First-principles data

| formula | method | remark | p-type Schottky barrier [eV] |
|---|---|---|---|
| crystalline HfVN2 on amorphous HfO2 with 7 O/nm² between them | r2SCAN with HSE06 band edges | a learned potential made the glass; doubtful | 3.133 |